DFT results

DFT (PBEsol) run on tetragonal tantalum aluminum germanide Ta4AlGe in I422 finished: bulk elastic modulus = 204 GPa